{"formula": "ethyl thiol on an unpassivated titanium (0001) surface", "case": "molecular adsorption, coverage 0.84 nm⁻²", "xc": "r2SCAN+rVV10", "remark": "the slab's magnetism is unchecked; the slab's magnetism is probably much exaggerated; at best metastable, as a reacted form is lower in r2SCAN+rVV10", "shortest bond from adsorbate S to surface Ti [Å]": 2.45, "maximum adsorption-induced S–C bond length change [Å]": 0.039, "maximum adsorption-induced S–H bond length change [Å]": 0.030}